Computed values

- S filling a single Ni vacancy 3.8 Å beneath the δ-Ni2Si(100) surface with Ni termination, cell edges b₀ < a₀ < c₀, S sits off the site in the optimized structure: r2SCAN+rVV10 on rescaled rev-vdW-DF2 geometries (remark: the same calculation in rev-vdW-DF2 missed its lab check on pure metals; the clean slab may be magnetic) substitution energy (S taken from gaseous H2S minus H2, Ni returned to ferromagnetic solid Ni) 1.91 eV
- C substituting for one Cu atom at a depth of 3.5 Å in Al-terminated θ-CuAl2(001), C moves off-site on relaxation: r2SCAN+rVV10 on rescaled rev-vdW-DF2 geometries (remark: the same calculation in rev-vdW-DF2 missed its lab check on pure metals) substitution energy (C taken from gaseous CH4 minus 2 H2, Cu returned to solid Cu) 3.79 eV
- one C atom filling a single Si vacancy 0.3 Å beneath the Ni/Si-terminated (111) facet of NiSi, axis convention b < a < c: RPBE on rescaled rev-vdW-DF2 geometries (remark: the same calculation in rev-vdW-DF2 missed its lab check on pure metals) substitution energy (C taken from gaseous CH4 minus 2 H2, Si returned to solid Si) 3.86 eV, segregation energy (from the like site 4.9 Å deep, negative if this site is favored) -0.77 eV
- single Sb_Si defect 5.6 Å beneath the Si-terminated ZrSi2(021) surface, axes c < a < b: rev-vdW-DF2 (remark: this method missed its lab check on pure metals) substitution energy (Sb taken from gaseous SbH3 minus 3/2 H2, Si returned to solid Si) -0.22 eV